CoNiAgAl in Pmm2 / PET-OMat-S (machine-learned potential) / frequency of the lowest Γ-point optical mode (negative values denote imaginary frequencies): 101.0 cm-1
intermetallic NbPt$_2$ in Fd$\bar{3}$m / SCAN / density of states within about 0.2 eV of the Fermi energy: 0.985 states/eV per atom
Na$_2$InGaSe$_4$ (sodium indium gallium selenide) in I$\bar{4}$, P = 0.5 GPa / r²SCAN (remark: without LO-TO splitting) / highest-frequency Γ mode without LO–TO splitting: 253 cm-1
scheelite-type BaMoO4 in I41/a, +0.8% uniaxial strain along [100] / r²SCAN / elastic strain energy: 0.171 meV per atom / axial stress under uniaxial loading (tensile positive): 0.412 GPa
Fr2AgBiBr5Cl in I4mm / r²SCAN / orientationally averaged electronic relative permittivity ε$_r$,∞: 4.405 / orientationally averaged refractive index in the long-wavelength limit: 2.099
BiMg$_2$Ba$_4$AsSb$_2$ in Pm / r²SCAN (remark: without LO-TO splitting) / highest-frequency Γ mode without LO–TO splitting: 261 cm-1
intermetallic HfZr$_4$ in I4/m / r²SCAN / formation energy: 0.1 eV per atom
barium metatantalate in P$\bar{3}$1m, biaxial ε$_∥$ = +3%, (11$\bar{2}$0) plane / HISS / computed direct band gap: 6.924 eV [experimental value: unstrained BaTa2O6 (tetragonal, P4/mbm): band gap = 3.8 eV]